Simulation summary

We ran r²SCAN on Cu2ZnSiO4 (Pmn2_1) (NM calculation) and found that its formation energy is -1.6 eV/atom.
We ran r²SCAN on MnSc2O4 (Fd-3m) and found that its formation energy is -3.3 eV/atom.
When the Ag2HgSnTe3S (001) surface (Cm) is calculated with r²SCAN, the surface energy is 0.2 J/m2.
We ran r²SCAN on ScCrGe2 (Pbam) and found that its magnetic moment is 0.0 μB/atom.
We ran r²SCAN+rVV10 on CuCd2AlTe4 (I-42m) and found that its density is 5.59 g/cm³, its energy above competing phases is 14 meV/atom and its cohesive energy is 3.00 eV/atom.
When AgCd2ScSe2S2 (Cm) is calculated with r²SCAN+rVV10, the computed least direct gap is 1.59 eV.
When Ag2MgGeTe4 (I-42m) is calculated with HSE, the formation energy is -0.4 eV/atom.
When the AgAsO2 (001) surface (Pbca) is calculated with r²SCAN, the ionization potential is 5.5 eV.
We ran r²SCAN+U+rVV10 on orthorhombic perovskite ScCrO3 and found that its shear modulus is 109 GPa and its Young's modulus is 280 GPa.
When Sr2PbO4 (Pbam) is calculated with the study of doping limits (r²SCAN, against HSE06's band edges), the n-type doping limit below the conduction-band bottom is -0.33 eV and the p-type doping limit above the valence-band top is 0.98 eV.
We ran GGA-PBEsol on the (110) surface of NbMo2O6 (P42/mnm) and found that its work function is 5.0 eV.
We ran r²SCAN on CaCu2Sn2 (P4/nmm) and found that its volume is 21 Å³/atom.
When CoTi7V16O32 (I-42m) is calculated with r²SCAN+U, the bulk modulus is 184 GPa.
We ran HSE on Tl2TiO3 (Pnma) and found that its computed band gap is 2.6 eV.
We ran r²SCAN on a dilute Mg impurity in PtGe2 (Pnnm) and found that its heat of solution of Mg on Ge's site is 0.15 eV, its heat of solution of Mg on Ge's site at saturation is 1.21 eV, its change of volume by one atom of Mg on Ge's site is 5.0 Å³ and its binding energy of Mg on Ge's site with a vacancy is 0.96 eV.
We ran r²SCAN on BaBi2O6 (P-31m) and found that its electronic permittivity by r2SCAN is 3.98.